{"compound": "Ag8Al7MoF32", "space_group": "P-1", "method": "DFT-r2SCAN", "bulk modulus B_0 [GPa]": 59}
{"compound": "AlF3 (aluminium fluoride)", "space_group": "P1, triclinic", "method": "DFT-r2SCAN", "calculated band-gap energy [eV]": 7.87, "experiment": "AlF3 (R-3c): band gap = 11.0 eV (approximate value)"}
{"compound": "Tm5PdGe2", "space_group": "Cmcm", "method": "revTPSS", "remark": "4f levels left out", "calculated band-gap energy [eV]": 0.00}
{"compound": "Rb5AsSe4", "space_group": "P21, monoclinic", "method": "HSE06+D3", "magnetization M [μ_B/atom]": 0.00}
{"compound": "gamma-tin(IV) nitride", "method": "DFT-r2SCAN", "formation energy from the elements [eV/atom]": 0.08}
{"compound": "BeCoAlO4", "space_group": "P4122, tetragonal", "method": "DFT-r2SCAN", "cell volume per atom [Å³/atom]": 8.1}
{"compound": "Ta2FeCoSiSb(031) slab", "space_group": "Pmn21, orthorhombic", "system": "ISPIN = 1", "method": "r2SCAN+rVV10", "remark": "may be polar", "surface energy γ [J m⁻²]": 2.69}
{"compound": "Cs3NaCd4Te6", "space_group": "C2", "method": "r2SCAN+rVV10", "density [g/cm³]": 5.27, "E_coh per atom [eV/atom]": 2.60}
{"compound": "Cs2Cu3O2Br", "space_group": "P-3m1, trigonal", "method": "r2SCAN+rVV10", "bulk modulus B_0 [GPa]": 20}
{"compound": "Li2GaBS4", "space_group": "I-4, tetragonal", "method": "DFT-HSE06", "calculated band-gap energy [eV]": 4.04}
{"compound": "Sc2Co3Ga(21-31) slab", "space_group": "R-3m, rhombohedral", "method": "DFT-r2SCAN", "surface energy γ [J m⁻²]": 1.99}
{"compound": "Tl4TiS4", "space_group": "P21/c", "method": "r2SCAN+rVV10", "formation energy from the elements [eV/atom]": -0.83}